Calculated properties

Ta₂Te₃ [C2/m] | optB86b-vdW | magnetic moment: 0.00 μ_B/atom
Cd₅TeSe₄ [P3m1] | AMSET without the carriers' screening of phonons (r2SCAN's bands fitted to HSE06's, with spin-orbit coupling) | ratio of POP to total scattering rate for holes in the pristine crystal at T = 600 K: 87 % | AMSET p-type PF_best/PF_worst at 600 K and the optimal doping for the best axis: 1000 | maximum p-type power factor along the best axis at 600 K from AMSET: 2.9 μW/(cm K²) | AMSET electrical conductivity at 600 K for a hole concentration of 10¹⁹ cm⁻³: 27 S/cm | AMSET carrier mobility at a p-type doping level of 10¹⁹ cm⁻³ and T = 600 K: 17 cm² V⁻¹ s⁻¹